Relaxed structures from a DFT study of Ga on Hf's site near the interface of amorphous HfO2 on amorphous In3GaZn2O8

They can include metastable forms and reference structures, such as a clean host or a free molecule. Learned potentials proposed many of the starting structures, and made any amorphous part.

A periodic cell (Ga11Hf39In30O160Zn20, charge +1), relaxed in r2SCAN:
260
Lattice="11 0 0 0 11 0 0 0 26.6804" pbc="T T T"
O 4.366 5.731 0.314
In 1.736 9.239 0.272
O 5.093 10.985 0.493
Ga 0.835 4.07 0.742
O 3.493 8.25 0.71
In 9.621 1.819 0.948
O 10.505 5.377 0.894
Zn 5.087 1.848 1.086
O 0.412 7.764 1.111
O 7.018 5.27 1.405
Zn 6.901 7.356 1.417
O 8.85 7.324 1.538
O 7.426 9.665 1.475
In 9.616 9.373 1.788
O 0.586 2.595 1.903
O 0.706 10.196 1.9
In 1.883 0.942 1.999
O 1.946 5.043 1.971
In 4.876 9.495 1.958
In 3.668 6.492 2.099
Zn 7.233 0.391 2.346
In 8.891 5.254 2.337
O 3.583 2.141 2.42
Ga 0.743 6.446 2.406
O 9.246 0.393 2.475
O 6.447 2.255 2.499
Zn 5.938 4.101 2.455
O 9.155 3.189 2.754
O 5.397 7.594 2.752
O 3.135 10.394 2.925
Zn 3.037 3.787 3.29
O 2.127 7.335 3.282
O 4.609 5.009 3.456
O 5.781 10.685 3.56
O 10.505 5.923 3.657
In 1.542 9.238 3.71
Zn 4.24 0.839 3.844
O 10.262 9.07 3.881
Zn 7.766 2.444 3.966
In 0.001 3.362 3.986
O 7.887 5.615 4.23
O 0.705 1.253 4.256
In 9.953 0.109 4.515
In 5.766 6.572 4.666
In 9.241 7.364 4.686
O 1.86 3.942 4.778
O 8.009 0.682 4.93
O 7.284 8.087 4.886
In 6.644 9.933 5.349
O 3.504 1.328 5.502
O 9.777 3.622 5.632
O 7.037 3.099 5.664
O 3.832 6.906 5.676
O 1.855 9.307 5.765
Ga 8.08 4.649 5.852
In 1.544 1.132 6.236
In 2.603 5.254 6.221
O 6.316 5.509 6.372
O 4.754 9.701 6.361
O 10.66 0.03 6.52
Ga 3.357 8.462 6.534
O 9.906 7.938 6.562
Ga 4.272 0.411 6.923
In 7.64 1.447 6.935
Zn 5.499 3.595 6.885
Zn 0.329 9.165 6.993
O 7.479 10.375 7.224
O 5.583 1.578 7.428
O 8.833 5.313 7.429
O 3.822 4.235 7.51
O 1.006 5.507 7.477
In 10.561 3.956 7.667
O 2.742 0.293 7.915
O 0.848 2.241 7.924
Ga 9.154 7.042 7.943
O 9.062 2.321 8.103
Zn 6.355 6.066 8.183
O 2.822 8.084 8.265
In 10.292 0.572 8.563
O 6.339 4.096 8.828
O 7.544 7.545 8.755
O 0.489 9.759 8.876
Zn 1.468 6.698 8.978
In 7.043 9.653 9.103
Zn 2.152 1.926 9.334
O 10.422 7.013 9.291
Zn 5.446 1.325 9.43
In 2.637 9.782 9.531
In 4.309 4.47 9.562
O 5.028 10.392 9.593
O 7.298 1.269 9.817
In 7.999 3.354 9.827
O 10.017 4.235 9.806
O 5.257 6.449 9.831
O 9.047 10.038 9.751
O 3.995 2.444 9.888
O 2.641 5.629 10.258
Ga 10.501 8.788 10.261
O 10.42 1.199 10.519
O 2.316 0.453 10.734
O 1.341 8.014 10.732
Ga 9.791 5.899 10.787
In 6.984 7.052 11.019
In 3.724 7.201 11.126
O 1.674 2.958 11.214
O 7.998 5.254 11.23
O 6.694 9.102 11.207
In 8.549 0.553 11.31
O 9.152 7.644 11.318
In 10.625 3.025 11.574
O 3.576 9.177 11.562
Ga 5.181 10.128 11.56
Zn 0.757 0.331 11.807
In 3.566 1.91 11.92
O 8.533 2.72 11.902
O 4.08 4.051 12.14
In 2.043 4.778 12.149
O 10.768 9.661 12.099
O 10.872 5.221 12.173
O 5.458 0.902 12.251
O 5.367 6.762 12.548
In 1.242 8.262 12.823
Zn 8.129 4.283 13.008
O 10.85 1.466 13.116
In 9.102 8.702 13.123
O 8.153 10.693 13.142
O 2.606 6.601 13.175
Ga 4.994 5.107 13.294
O 2.641 1.003 13.583
O 5.209 9.861 13.668
O 6.473 4.247 13.931
O 10.648 7.408 13.914
O 1.161 3.976 13.996
Zn 5.797 8.04 14.004
O 7.649 7.661 14.078
Hf 6.338 0.463 14.209
Ga 10.999 5.572 14.176
Zn 3.36 10.32 14.286
Zn 9.73 0.605 14.561
Hf 1.173 2.042 14.619
O 9.272 4.883 14.631
O 2.186 8.759 14.673
O 4.213 5.263 15.007
O 5.223 1.988 15.139
Hf 3.013 6.944 15.333
O 0.426 10.903 15.343
O 8.023 0.64 15.412
Zn 8.134 6.578 15.529
O 10.39 2.337 15.567
O 4.773 7.971 15.673
O 1.168 6.054 15.778
Hf 5.752 3.958 15.856
O 5.811 10.771 16.131
O 2.425 2.318 16.208
O 3.105 10.679 16.253
Hf 9.387 3.757 16.393
O 7.495 2.984 16.481
O 6.715 5.596 16.487
Hf 1.326 9.739 16.619
Hf 4.28 1.188 16.819
O 7.557 8.045 17.009
O 9.513 5.938 17.091
Hf 5.728 9.003 17.138
Hf 7.775 1.016 17.337
O 2.468 7.78 17.292
O 10.777 8.322 17.341
O 4.478 3.498 17.381
O 0.2 4.11 17.539
Hf 0.701 6.487 17.735
O 9.441 10.768 17.668
Hf 2.127 3.337 17.878
O 8.817 5.027 18.034
O 5.909 1.335 18.25
O 9.267 2.228 18.207
Hf 9.005 8.849 18.285
Hf 6.905 6.23 18.383
O 1.275 10.703 18.441
O 5.269 7.455 18.46
O 4.448 9.95 18.513
O 7.19 10.097 18.505
O 3.363 1.843 18.657
O 2.198 5.209 18.73
O 0.932 2.189 19.116
Hf 10.508 0.586 19.208
O 6.083 4.768 19.28
Hf 5.229 2.993 19.443
Hf 3.556 8.204 19.392
Hf 10.23 3.699 19.451
O 10.724 5.852 19.536
O 8.335 7.257 19.482
O 1.464 7.723 19.715
O 10.016 9.517 19.949
Hf 5.906 10.718 20.037
Hf 2.501 0.682 20.092
O 6.832 2.399 20.469
O 8.691 4.49 20.538
O 4.516 1.062 20.716
O 9.858 1.974 20.679
Hf 1.559 5.795 20.675
O 3.624 6.618 20.669
O 2.693 9.713 20.725
O 5.068 9.064 20.894
O 0.628 0.191 20.995
O 4.276 3.716 21.109
O 0.521 3.993 21.072
Hf 9.293 6.323 21.104
Hf 0.668 9.085 21.193
O 7.32 10.644 21.399
O 2.299 1.923 21.723
Hf 7.553 3.466 21.935
O 0.1 6.975 21.868
Hf 0.313 2.114 22.117
O 8.057 7.59 22.086
Hf 4.418 5.5 22.228
O 6.434 5.18 22.334
Hf 4.162 2.154 22.646
O 2.28 5.637 22.554
Hf 3.906 9.131 22.597
Hf 8.205 9.507 22.669
O 1.963 8.562 22.806
O 10.228 9.396 22.781
O 8.877 5.286 22.977
O 4.188 0.036 23.099
O 6.222 2.361 23.192
O 8.946 2.578 23.231
O 4.821 7.362 23.255
O 4.064 4.051 23.617
O 0.613 0.659 23.724
O 0.462 3.241 23.821
Hf 7.28 6.556 23.776
Hf 1.366 6.872 23.841
O 8.627 10.897 24.236
O 7.276 8.618 24.259
Hf 9.738 4.203 24.529
Hf 7.544 1.686 24.632
O 3.229 1.84 24.554
Hf 10.514 10.232 24.697
O 3.769 9.19 24.838
O 6.141 0.185 24.892
O 10.951 5.892 24.889
O 5.78 5.782 24.978
O 2.821 6.304 25.053
O 0.595 8.49 25.237
Hf 4.136 0.116 25.253
Hf 1.185 1.88 25.279
O 8.036 3.501 25.424
O 8.456 6.205 25.415
Hf 3.863 4.301 25.595
Hf 4.515 7.373 25.586
Hf 7.283 9.899 26.082
O 10.855 0.545 26.199
O 10.593 3.106 26.187
O 9.289 9.133 26.204
O 2.17 3.501 26.279
Zn 6.755 4.643 26.291
Hf 10.039 7.098 26.347
O 5.289 3.131 26.354
O 2.399 0.299 26.501
O 7.949 0.961 26.596
O 6.061 8.278 26.561

A periodic cell (Ga11Hf39In30O160Zn20, charge -1), relaxed in r2SCAN:
260
Lattice="11 0 0 0 11 0 0 0 26.6804" pbc="T T T"
O 4.35 5.742 0.323
In 1.728 9.252 0.261
O 5.064 0.017 0.515
Ga 0.846 4.085 0.747
O 3.478 8.264 0.723
O 10.515 5.397 0.915
In 9.63 1.837 0.954
Zn 5.073 1.881 1.088
O 0.405 7.79 1.128
O 7.01 5.302 1.43
Zn 6.906 7.39 1.422
O 7.416 9.661 1.48
O 8.854 7.344 1.581
In 9.614 9.392 1.794
O 0.594 2.613 1.92
O 0.704 10.218 1.901
In 1.891 0.955 1.981
O 1.946 5.058 1.983
In 4.869 9.511 1.955
In 3.661 6.51 2.103
Zn 7.224 0.421 2.288
In 8.889 5.268 2.345
O 3.578 2.161 2.429
Ga 0.733 6.459 2.408
O 9.239 0.409 2.484
O 6.439 2.281 2.506
Zn 5.933 4.123 2.465
O 9.151 3.202 2.761
O 5.386 7.613 2.758
O 3.131 10.411 2.934
Zn 3.031 3.804 3.3
O 2.118 7.347 3.29
O 4.602 5.027 3.465
O 5.782 10.714 3.543
O 10.505 5.933 3.67
In 1.533 9.255 3.706
Zn 4.234 0.852 3.852
O 10.259 9.09 3.886
Zn 7.758 2.445 3.974
In 0 3.374 3.993
O 7.881 5.625 4.236
O 0.693 1.272 4.275
In 9.945 0.124 4.529
In 5.76 6.588 4.67
In 9.235 7.379 4.681
O 1.857 3.962 4.789
O 8.003 0.697 4.941
O 7.278 8.104 4.87
In 6.631 9.951 5.329
O 3.495 1.341 5.507
O 9.779 3.647 5.634
O 7.036 3.104 5.677
O 3.827 6.927 5.674
O 1.839 9.314 5.759
Ga 8.072 4.658 5.856
In 2.601 5.278 6.231
In 1.536 1.145 6.253
O 4.738 9.717 6.335
O 6.304 5.521 6.371
O 10.652 0.042 6.532
Ga 3.343 8.481 6.534
O 9.895 7.955 6.555
Ga 4.257 0.416 6.934
Zn 5.489 3.599 6.898
In 7.623 1.438 6.962
Zn 0.323 9.176 7.003
O 7.462 10.363 7.205
O 5.564 1.586 7.425
O 8.821 5.333 7.424
O 3.816 4.258 7.518
O 1.002 5.539 7.476
In 10.567 3.98 7.666
O 2.721 0.292 7.909
O 0.854 2.263 7.935
Ga 9.137 7.066 7.939
O 9.074 2.321 8.081
Zn 6.344 6.069 8.188
O 2.81 8.103 8.259
In 10.307 0.586 8.587
O 7.526 7.569 8.739
O 6.321 4.085 8.812
O 0.491 9.77 8.877
Zn 1.464 6.721 9
In 7.03 9.698 9.104
O 10.407 7.032 9.277
Zn 5.422 1.343 9.448
Zn 2.108 1.951 9.394
In 2.629 9.796 9.545
In 4.284 4.479 9.585
O 4.984 10.411 9.566
O 7.293 1.209 9.724
O 9.056 10.043 9.749
In 8.007 3.363 9.771
O 10.02 4.234 9.762
O 5.263 6.434 9.834
O 3.974 2.457 9.896
O 2.63 5.662 10.268
Ga 10.507 8.802 10.281
O 10.444 1.21 10.544
O 1.302 8.029 10.737
O 2.3 0.466 10.756
Ga 9.807 5.909 10.766
In 7.015 7.075 10.998
O 1.663 2.982 11.247
O 8.007 5.268 11.156
In 3.767 7.19 11.16
O 6.639 9.103 11.157
In 8.541 0.578 11.284
O 9.163 7.672 11.331
O 3.559 9.172 11.537
Ga 5.149 10.146 11.548
In 10.603 3.063 11.599
O 8.491 2.709 11.787
Zn 0.771 0.383 11.901
In 3.551 1.946 11.952
O 4.034 4.102 12.115
O 10.871 5.222 12.113
O 10.801 9.687 12.145
O 5.424 0.903 12.224
In 1.985 4.833 12.189
O 5.447 6.77 12.546
In 1.277 8.252 12.84
Zn 8.116 4.267 12.926
O 2.709 6.643 13.15
In 9.148 8.752 13.138
O 8.056 10.68 13.05
O 10.802 1.526 13.171
Ga 5.011 5.111 13.263
O 2.576 1.042 13.589
O 5.176 9.864 13.667
O 6.432 4.106 13.788
O 10.701 7.389 13.918
O 1.112 4.043 14.035
Zn 5.857 8.063 13.999
O 7.708 7.733 14.112
Hf 6.361 0.41 14.215
Zn 3.337 10.393 14.324
O 9.224 4.684 14.441
Ga 10.923 5.598 14.451
Zn 9.787 0.691 14.695
Hf 1.138 2.13 14.69
O 2.23 8.776 14.69
O 4.332 5.296 14.998
O 5.218 1.938 15.082
Hf 3.133 6.98 15.335
O 8.076 0.438 15.403
O 0.478 10.94 15.388
Zn 8.353 6.696 15.539
O 10.403 2.4 15.693
O 4.894 7.982 15.686
Hf 5.85 3.904 15.761
O 1.477 5.965 15.817
O 2.456 2.397 16.222
O 5.849 10.763 16.175
O 10 5.984 16.344
O 3.12 10.737 16.291
O 7.516 2.827 16.379
Hf 9.295 3.917 16.409
O 6.958 5.469 16.377
Hf 1.37 9.748 16.659
Hf 4.351 1.219 16.832
O 7.653 7.95 17.051
Hf 5.83 8.939 17.199
Hf 7.81 0.943 17.322
O 4.679 3.412 17.335
O 2.54 7.84 17.322
O 10.827 8.319 17.384
O 0.144 4.097 17.598
Hf 0.641 6.428 17.626
O 9.5 10.691 17.657
Hf 2.025 3.32 17.916
O 8.62 4.628 18.228
O 5.957 1.288 18.309
O 9.242 2.061 18.299
Hf 7.094 6.027 18.335
Hf 9.055 8.816 18.321
O 5.319 7.396 18.432
O 4.505 9.907 18.539
O 7.244 10.043 18.525
O 1.307 10.675 18.483
O 3.374 1.888 18.671
O 2.195 5.183 18.721
O 0.905 2.135 19.137
Hf 10.493 0.559 19.24
O 5.985 4.831 19.345
Hf 3.586 8.149 19.315
Hf 5.25 3.01 19.426
Hf 10.052 3.673 19.434
O 10.684 5.868 19.51
O 8.361 7.195 19.488
O 1.477 7.727 19.754
O 10.016 9.492 20.005
Hf 5.928 10.713 20.038
Hf 2.518 0.665 20.075
O 6.833 2.449 20.507
Hf 1.529 5.785 20.626
O 3.629 6.602 20.646
O 4.534 1.047 20.725
O 9.84 1.939 20.733
O 8.731 4.502 20.749
O 2.743 9.698 20.728
O 5.137 9.07 20.943
O 0.661 0.181 21.014
O 0.5 3.994 21.045
O 4.289 3.697 21.127
Hf 9.305 6.353 21.13
Hf 0.716 9.077 21.191
O 7.371 10.694 21.388
O 2.317 1.924 21.708
O 0.102 6.984 21.895
Hf 7.494 3.487 21.996
Hf 0.34 2.15 22.076
O 8.04 7.621 22.092
Hf 4.402 5.501 22.188
O 6.416 5.21 22.38
O 2.27 5.643 22.528
Hf 4.159 2.155 22.638
Hf 3.925 9.139 22.573
Hf 8.216 9.536 22.66
O 1.973 8.567 22.823
O 10.229 9.408 22.804
O 4.198 0.038 23.115
O 8.861 5.374 23.095
O 6.194 2.365 23.262
O 8.895 2.619 23.292
O 4.809 7.366 23.278
O 4.044 4.064 23.613
O 0.62 0.673 23.733
O 0.441 3.251 23.819
Hf 7.265 6.595 23.797
Hf 1.357 6.869 23.813
O 7.276 8.657 24.265
O 8.62 10.926 24.26
Hf 9.731 4.208 24.543
O 3.222 1.848 24.557
Hf 7.53 1.714 24.685
Hf 10.514 10.254 24.691
O 6.138 0.193 24.925
O 10.939 5.911 24.907
O 3.754 9.204 24.861
O 5.768 5.792 25
O 2.809 6.305 25.05
O 0.588 8.506 25.242
Hf 4.131 0.126 25.255
Hf 1.182 1.899 25.271
O 8.061 3.511 25.513
O 8.406 6.28 25.499
Hf 3.873 4.313 25.584
Hf 4.492 7.382 25.581
Hf 7.287 9.895 26.077
O 10.847 0.575 26.206
O 10.613 3.13 26.206
O 9.294 9.155 26.223
O 5.304 3.144 26.348
O 2.183 3.513 26.286
Zn 6.768 4.692 26.306
Hf 10.037 7.115 26.352
O 2.389 0.315 26.508
O 7.934 0.963 26.647
O 6.044 8.294 26.561

A periodic cell (Ga11Hf39In30O160Zn20, charge +1), relaxed in r2SCAN:
260
Lattice="11 0 0 0 11 0 0 0 26.6804" pbc="T T T"
O 4.392 5.752 0.324
In 1.738 9.246 0.26
O 5.1 10.99 0.483
Ga 0.827 4.078 0.734
O 3.492 8.268 0.721
In 9.612 1.825 0.937
O 10.507 5.393 0.901
Zn 5.11 1.848 1.076
O 0.409 7.778 1.109
O 7.028 5.273 1.402
Zn 6.903 7.357 1.407
O 7.419 9.679 1.481
O 8.848 7.333 1.557
In 9.618 9.382 1.781
O 0.604 2.6 1.907
O 1.954 5.059 1.947
O 0.711 10.203 1.896
In 1.901 0.941 1.967
In 4.893 9.503 1.952
In 3.67 6.512 2.097
In 8.898 5.244 2.334
Zn 7.237 0.399 2.359
O 3.599 2.135 2.413
Zn 5.938 4.104 2.439
Ga 0.743 6.452 2.395
O 9.251 0.396 2.471
O 6.446 2.258 2.516
O 9.161 3.179 2.746
O 5.404 7.6 2.754
O 3.147 10.4 2.922
Zn 3.042 3.797 3.229
O 2.124 7.333 3.291
O 4.614 5.015 3.448
O 10.513 5.92 3.649
O 5.787 10.684 3.576
In 1.552 9.245 3.694
Zn 4.247 0.846 3.841
O 10.276 9.066 3.881
Zn 7.775 2.45 3.971
In 0.025 3.328 3.967
O 7.896 5.594 4.23
O 0.716 1.22 4.263
In 9.955 0.098 4.506
In 5.784 6.568 4.647
O 1.884 3.927 4.733
In 9.251 7.354 4.655
O 8.019 0.681 4.926
O 7.304 8.079 4.872
In 6.668 9.923 5.345
O 3.523 1.256 5.53
O 9.793 3.612 5.599
O 7.056 3.083 5.689
O 3.848 6.894 5.675
O 1.879 9.33 5.765
Ga 8.095 4.635 5.854
In 1.576 0.98 6.22
In 2.646 5.214 6.169
O 6.34 5.514 6.355
O 4.803 9.639 6.401
Ga 3.365 8.441 6.538
O 10.667 10.945 6.513
O 9.925 7.844 6.556
Ga 4.308 0.349 6.946
In 7.672 1.418 6.944
Zn 5.515 3.559 6.893
Zn 0.334 9.083 6.977
O 7.585 10.333 7.203
O 5.615 1.526 7.413
O 1.021 5.447 7.399
O 3.845 4.225 7.505
O 8.84 5.21 7.478
In 10.628 3.876 7.603
O 0.9 2.144 7.883
Ga 9.199 6.941 7.941
O 2.795 0.178 7.96
O 9.151 2.276 8.054
Zn 6.286 6.06 8.151
O 2.777 8.035 8.254
In 10.347 0.516 8.544
O 6.327 4.091 8.809
O 7.588 7.477 8.767
Zn 1.495 6.596 8.903
O 0.461 9.667 8.875
In 7.16 9.58 9.069
Zn 2.182 1.82 9.303
O 10.483 6.951 9.284
Zn 5.501 1.283 9.427
In 4.296 4.405 9.58
In 2.58 9.688 9.578
O 5.283 10.335 9.626
O 7.362 1.357 9.707
In 8.066 3.413 9.71
O 4.011 2.349 9.843
O 10.123 4.181 9.765
O 5.231 6.43 9.802
O 9.067 9.982 9.873
O 2.625 5.622 10.228
Ga 10.534 8.7 10.315
O 10.489 1.109 10.501
O 2.254 0.376 10.746
Ga 9.844 5.819 10.745
In 6.971 6.94 10.94
O 1.3 8.063 10.887
O 8.043 5.202 11.145
In 8.547 0.689 11.237
O 1.747 2.936 11.15
In 3.721 7.158 11.179
O 9.262 7.533 11.372
O 6.863 9.001 11.359
O 3.704 9.153 11.428
In 10.721 2.939 11.52
Ga 5.301 10.071 11.574
O 8.624 2.757 11.801
Zn 0.724 0.163 11.877
In 3.552 1.822 11.883
O 4.152 4.018 12.008
In 2.113 4.727 12.137
O 5.449 0.871 12.225
O 10.916 5.178 12.151
O 10.66 9.546 12.346
O 5.475 6.716 12.526
In 8.631 8.944 12.775
Zn 8.122 4.21 12.957
In 1.071 8.061 13
O 10.84 1.414 13.094
O 2.729 6.558 13.068
O 8.04 10.934 13.068
Ga 5.048 5.048 13.211
O 2.652 0.889 13.544
O 5.268 9.804 13.654
O 1.239 3.801 13.935
O 6.482 4.131 13.865
Ga 10.964 5.151 14.075
O 7.73 7.736 14.123
Zn 5.801 7.938 14.065
Hf 6.277 0.493 14.235
Zn 3.393 10.206 14.275
Zn 9.685 0.637 14.568
O 9.22 4.776 14.574
O 0.53 6.774 14.624
Hf 1.194 1.822 14.663
O 2.178 8.743 14.66
O 4.274 5.239 14.89
O 5.162 1.995 15.134
Hf 2.92 6.797 15.325
O 0.413 10.911 15.343
O 7.987 0.567 15.42
O 10.393 2.361 15.542
Zn 8.176 6.644 15.578
O 4.7 7.903 15.669
Hf 5.736 3.972 15.819
O 5.753 10.774 16.132
O 2.441 2.282 16.174
O 3.083 10.665 16.235
O 7.455 2.949 16.45
Hf 9.338 3.723 16.42
O 6.722 5.604 16.447
O 1.994 5.423 16.482
Hf 1.327 9.704 16.645
Hf 4.215 1.205 16.824
O 9.509 5.931 17.028
O 7.498 8.067 17.021
Hf 5.647 8.994 17.116
Hf 7.727 1 17.344
O 4.468 3.58 17.342
O 2.369 7.861 17.258
O 10.742 8.297 17.344
O 0.128 4.138 17.567
Hf 2.134 3.552 17.717
O 9.418 10.783 17.665
Hf 0.761 6.484 17.815
O 8.793 5.07 18.009
O 5.857 1.364 18.241
O 9.222 2.251 18.186
Hf 8.986 8.866 18.288
Hf 6.873 6.249 18.362
O 1.26 10.723 18.425
O 5.216 7.466 18.467
O 4.414 9.977 18.508
O 7.153 10.13 18.5
O 3.32 1.972 18.631
O 2.17 5.135 19.005
O 0.894 2.24 19.075
Hf 10.495 0.644 19.176
O 6.058 4.79 19.271
Hf 5.166 3.03 19.423
Hf 10.235 3.725 19.46
O 8.294 7.272 19.473
Hf 3.546 8.25 19.45
O 10.704 5.885 19.559
O 1.452 7.729 19.715
O 9.997 9.521 19.944
Hf 2.453 0.775 20.05
Hf 5.875 10.773 20.022
O 6.777 2.397 20.448
O 8.654 4.519 20.525
O 4.46 1.105 20.691
O 9.808 1.996 20.66
O 2.652 9.774 20.724
Hf 1.512 5.817 20.778
O 3.598 6.705 20.772
O 5.032 9.105 20.885
O 0.589 0.237 20.973
O 4.285 3.752 21.139
Hf 9.261 6.347 21.102
O 0.425 4.024 21.151
Hf 0.643 9.129 21.186
O 7.272 10.666 21.405
O 2.257 1.971 21.72
Hf 7.519 3.471 21.895
O 0.057 7.018 21.903
Hf 0.258 2.131 22.115
O 8.025 7.622 22.081
O 6.428 5.204 22.332
Hf 4.412 5.52 22.261
Hf 4.129 2.178 22.636
O 2.265 5.64 22.632
Hf 3.879 9.152 22.593
Hf 8.181 9.536 22.663
O 1.941 8.582 22.804
O 10.206 9.441 22.774
O 8.866 5.327 22.987
O 4.176 0.054 23.091
O 6.201 2.376 23.182
O 8.928 2.602 23.204
O 4.823 7.401 23.285
O 4.054 4.062 23.644
O 0.595 0.672 23.723
O 0.439 3.247 23.836
Hf 7.27 6.582 23.775
Hf 1.351 6.909 23.875
O 8.611 10.925 24.237
O 7.277 8.644 24.268
O 3.204 1.845 24.546
Hf 9.724 4.22 24.514
Hf 7.524 1.709 24.615
Hf 10.494 10.254 24.694
O 3.739 9.212 24.846
O 6.128 0.205 24.883
O 10.933 5.909 24.902
O 5.766 5.796 24.969
O 2.802 6.343 25.102
Hf 4.126 0.135 25.242
O 0.576 8.514 25.24
Hf 1.173 1.898 25.27
O 8.03 3.515 25.414
O 8.431 6.229 25.433
Hf 3.859 4.327 25.614
Hf 4.513 7.398 25.581
Hf 7.269 9.926 26.085
O 10.847 0.563 26.201
O 10.581 3.127 26.197
O 9.276 9.152 26.213
O 2.168 3.508 26.28
Zn 6.757 4.669 26.279
O 5.285 3.149 26.362
Hf 10.02 7.112 26.354
O 2.397 0.31 26.506
O 7.931 0.981 26.594
O 6.055 8.296 26.569
